Ga6AlAsSb6 (R3m), neutral native arsenic interstitial, 42-atom supercell, elemental reference states by r²SCAN → formation energy 2.51 eV
Cd3HgTe4 (Pmm2), neutral cadmium-on-mercury antisite defect, 32-atom supercell, elemental reference states by HSE → formation energy -0.66 eV
Ru2CoAl3 (P4/nmm), neutral ruthenium-on-aluminum antisite defect (8-fold site), 24-atom supercell, elemental reference states by LDA (remark: doubtful: it includes the strain energy of another functional's geometry) → formation energy 2.23 eV
Sn5Se4 (P21/c), neutral native selenium interstitial, 36-atom supercell, Sn-rich conditions by r²SCAN (remark: doubtful: it includes the strain energy of another functional's geometry) → formation energy 1.89 eV